Mg2Zr2Li (space group I4/mmm) was studied in r²SCAN, where its lowest optical phonon at the zone centre (negative if imaginary) equals 78.78 cm⁻¹.
Hf₂Mn intermetallic (space group I4/mmm) (at the lattice parameters of Ta₂Mn) was studied in PBEsol, where its lowest optical phonon at the zone centre (negative if imaginary) equals 111.1 cm⁻¹.
Within PET-OMAD-S (machine-learned potential), MoSi2-type Ti₂Pd (uniaxially strained by -0.75% along [100]) is found to have a lowest optical phonon at the zone centre (negative if imaginary) of 157.3 cm⁻¹.
Pb₂Sc₂STe₄ (space group R3m) was studied in rVV10, where its lowest optical phonon at the zone centre (negative if imaginary) equals 19.49 cm⁻¹.
Y₂AlInO₆ (yttrium aluminum indium oxide) (space group Cm) (-3% biaxial strain parallel to (100)) was studied in r²SCAN, where its lowest optical phonon at the zone centre (negative if imaginary) equals 89.53 cm⁻¹.
Within PBEsol, pyrite-type plumbic oxide (space group Pa-3) (+3% shear, axes [110] and [001]) is found to have a lowest optical phonon at the zone centre (negative if imaginary) of -40.67 cm⁻¹.
Within r²SCAN, RbO₂Cl (space group Cmcm) ((001)-plane biaxial strain: +1%, cell clamped out of plane) is found to have a lowest optical phonon at the zone centre (negative if imaginary) of 24.33 cm⁻¹, a mean electronic relative permittivity of 2.421 and a long-wavelength refractive index (mean over directions) of 1.556.
ordered Sn₀.₂₅Ge₀.₃₇₅Si₀.₃₇₅ (space group Cmm2) was studied in PET-MAD-S 1.6 (machine-learned potential), where its lowest optical phonon at the zone centre (negative if imaginary) equals 65.93 cm⁻¹.
Within r²SCAN, HfPdAgAl intermetallic (space group F-43m) (P = 5 GPa) is found to have a lowest optical phonon at the zone centre (negative if imaginary) of 109.5 cm⁻¹.
Ba₂Ag₆AlGa₃ intermetallic (space group P-6m2) was studied in PET-OMat-S (machine-learned potential), where its lowest optical phonon at the zone centre (negative if imaginary) equals 55.81 cm⁻¹.
Au₃Cu intermetallic (space group Pm-3m) (+1% biaxial strain parallel to (110)) was studied in r²SCAN, where its lowest optical phonon at the zone centre (negative if imaginary) equals 74.28 cm⁻¹.
Within CHGNet 0.3.0 (machine-learned potential), NiRhF₆ (nickel rhodium fluoride) (space group R-3) (at the lattice parameters of ZnRhF₆) is found to have a lowest optical phonon at the zone centre (negative if imaginary) of 103.5 cm⁻¹.
Within r²SCAN, β-strontium monoaluminate (space group P6₃22) (at the lattice parameters of BaAl₂O₄) is found to have a lowest optical phonon at the zone centre (negative if imaginary) of -98.52 cm⁻¹.
Within optB88-vdW, WO3 (space group P4/nmm) (+4.5% shear strain between [001] and [110]) is found to have a lowest optical phonon at the zone centre (negative if imaginary) of -209.7 cm⁻¹.
V₂Fe intermetallic (space group P-3m1) was studied in HSE06, where its lowest optical phonon at the zone centre (negative if imaginary) equals 261.6 cm⁻¹.
Ba₄Y₃LuO₁₀ (barium yttrium lutetium oxide) (space group Cm) ((010)-plane biaxial strain: -3%, cell clamped out of plane) was studied in r²SCAN, where its lowest optical phonon at the zone centre (negative if imaginary) equals 78.72 cm⁻¹, its mean electronic relative permittivity equals 3.800 and its long-wavelength refractive index (mean over directions) equals 1.950.